DFT results

When CsCl-type LaMg is calculated with LDA, the density of states within about 0.2 eV of the Fermi level is 0.975 states/eV per atom and the mean Fermi velocity is 3.762 10⁵ m/s.
We ran PBE on ScTiN2 (Pmmn) (+1% uniaxial strain along [010]) and found that its density of states within about 0.2 eV of the Fermi level is 0.311 states/eV per atom, its energy relative to the unstrained cell is 1.362 meV/atom and its uniaxial stress, positive in tension is 4.148 GPa.
When Ti2GaSeS2 (C2) (+2.4% uniaxial strain along [010]) is calculated with PBEsol, the density of states within about 0.2 eV of the Fermi level is 0.662 states/eV per atom, the energy relative to the unstrained cell is 2.541 meV/atom and the uniaxial stress, positive in tension is 2.128 GPa.
When BAs (P63/mmc) is calculated with r2SCAN+rVV10, the density of states within about 0.2 eV of the Fermi level is 0.295 states/eV per atom, the mean Fermi velocity is 11.86 10⁵ m/s and the energy relative to the zinc blende structure is 1130 meV/atom.
We ran r2SCAN on Cu6ZnBi (Pmm2) and found that its density of states within about 0.2 eV of the Fermi level is 0.268 states/eV per atom.
When RuNiGe4 (R-3m) (+3% biaxial strain in the (11-20) plane, other dimensions held) is calculated with r2SCAN, the density of states within about 0.2 eV of the Fermi level is 0.487 states/eV per atom.
When Ti4ZnPbC2 (P-6m2) is calculated with PBE (remark: doubtful: the average over energy may be far from the value at the Fermi level itself, and can even change the other way), the density of states within about 0.2 eV of the Fermi level is 0.489 states/eV per atom.
When ZrTi2CrC4 (C2/m) is calculated with r2SCAN, the density of states within about 0.2 eV of the Fermi level is 0.286 states/eV per atom, the spin polarisation near the Fermi level is 50.34 % and the largest spin moment on one atom is 2.042 μB.
When WTi3CN3 (P3m1) (+1.5% uniaxial strain along [11-20]) is calculated with WC, the density of states within about 0.2 eV of the Fermi level is 0.677 states/eV per atom.
We ran PBE+D3(BJ) on 1T-PtSe2 (-1% uniaxial strain along [0001]) and found that its density of states within about 0.2 eV of the Fermi level is 0.239 states/eV per atom, its mean Fermi velocity is 4.852 10⁵ m/s, its energy relative to the unstrained cell is 0.352 meV/atom and its uniaxial stress, positive in tension is -0.493 GPa.
When DyZnTl (P63/mmc) (on the lattice of LaZnTl) is calculated with r2SCAN+D3(BJ)-ATM, the density of states within about 0.2 eV of the Fermi level is 1.467 states/eV per atom, the spin polarisation near the Fermi level is -71.61 % and the largest spin moment on one atom is 4.779 μB.
When AuCuSn8 (C222) (-0.8% uniaxial strain along [010]) is calculated with vdW-DF-cx (remark: doubtful), the density of states within about 0.2 eV of the Fermi level is 0.465 states/eV per atom.